Calculated properties

Formula; Case; Theory; Remark; Result
gaseous TiCl3(NHiPr); -; PBE0-D3(BJ); -; "min. d(Ti-Cl) (central atom–ligand) 2.184 Å; r_max(Ti–Cl), central atom to ligand 2.200 Å; Ti-N bond distance, center to ligand 1.823 Å; intrinsic atomic orbital (IAO) charge of the central Ti atom 1.24 e; atoms-in-molecules (AIM) charge of the central Ti atom 2.08 e"
gaseous TiCl3(NEtMe); -; PBE0-D3(BJ); -; "min. d(Ti-Cl) (central atom–ligand) 2.189 Å; r_max(Ti–Cl), central atom to ligand 2.207 Å; Ti-N bond distance, center to ligand 1.823 Å; intrinsic atomic orbital (IAO) charge of the central Ti atom 1.22 e; atoms-in-molecules (AIM) charge of the central Ti atom 2.07 e"
gaseous TiCl3(NCO)⁺; doublet, cation of: trichloro(isocyanato)titanium; ωB97X-D3(BJ); -; "smallest titanium–chlorine internuclear separation (central atom to ligand) 2.113 Å; maximum Ti–Cl distance (central atom to ligand) 2.119 Å; Ti–N interatomic distance 2.065 Å; min ∠Cl-Ti-Cl 113 degrees; ∠(Cl–Ti–Cl)_max 114 degrees; smallest Cl–Ti–N bond angle 98 degrees"
gaseous TiCl3(NHEt); -; PBE0-D3(BJ); -; "min. d(Ti-Cl) (central atom–ligand) 2.184 Å; r_max(Ti–Cl), central atom to ligand 2.199 Å; Ti-N bond distance, center to ligand 1.826 Å; intrinsic atomic orbital (IAO) charge of the central Ti atom 1.24 e; atoms-in-molecules (AIM) charge of the central Ti atom 2.08 e"
gaseous TiCl3(NC4H8); name: trichloro(pyrrolidino)titanium; ωB97X-D3(BJ); -; "smallest titanium–chlorine internuclear separation (central atom to ligand) 2.188 Å; maximum Ti–Cl distance (central atom to ligand) 2.206 Å; Ti–N interatomic distance 1.805 Å; min ∠Cl-Ti-Cl 110 degrees; ∠(Cl–Ti–Cl)_max 115 degrees; bond angle ∠(Cl–Ti–N) 106 degrees"
gaseous TiCl4(AsH3); name: (arsine)tetrachlorotitanium; ωB97X-D3(BJ); -; "smallest titanium–chlorine internuclear separation (central atom to ligand) 2.186 Å; maximum Ti–Cl distance (central atom to ligand) 2.200 Å; Ti–As interatomic distance 2.720 Å; smallest As–Ti–Cl bond angle 81 degrees; θ_max(As–Ti–Cl) 180 degrees; min ∠Cl-Ti-Cl 99 degrees"
gaseous TiCl2(NH3)⁻; doublet, anion of: amminedichlorotitanium; ωB97X-D3(BJ); a ground state's spin is unsure; "smallest titanium–chlorine internuclear separation (central atom to ligand) 2.309 Å; maximum Ti–Cl distance (central atom to ligand) 2.327 Å; Ti–N interatomic distance 2.201 Å; θ(Cl–Ti–Cl) 133 degrees; smallest Cl–Ti–N bond angle 94 degrees; θ_max(Cl–Ti–N) 133 degrees"
gaseous TiCl4(NCMe)⁻; doublet, in loosely held pieces, anion of: (acetonitrile)tetrachlorotitanium; ωB97X-D3(BJ); -; "minimum Ti-Cl distance 2.280 Å; Ti–N interatomic distance 6.482 Å"
gaseous TiCl4(PH3); -; PBE0-D3(BJ); -; "min. d(Ti-Cl) (central atom–ligand) 2.192 Å; r_max(Ti–Cl), central atom to ligand 2.206 Å; Ti-P bond distance, center to ligand 2.692 Å; intrinsic atomic orbital (IAO) charge of the central Ti atom 1.14 e; atoms-in-molecules (AIM) charge of the central Ti atom 2.07 e"
gaseous TiCl4(CO); -; PBE0-D3(BJ); -; "min. d(Ti-Cl) (central atom–ligand) 2.177 Å; r_max(Ti–Cl), central atom to ligand 2.197 Å; Ti-C bond distance, center to ligand 2.409 Å; intrinsic atomic orbital (IAO) charge of the central Ti atom 1.15 e; atoms-in-molecules (AIM) charge of the central Ti atom 2.09 e"
gaseous TiCl3(OCH2CF3)⁺; doublet, rearranged, cation of: trichloro(2,2,2-trifluoroethoxo)titanium; ωB97X-D3(BJ); -; "minimum Ti-Cl distance 2.123 Å; Ti–O interatomic distance 1.740 Å"
gaseous TiCl4(NMe3)⁺; doublet, in loosely held pieces, cation of: tetrachloro(trimethylamine)titanium; ωB97X-D3(BJ); -; "minimum Ti-Cl distance 2.127 Å; Ti–N interatomic distance 4.055 Å"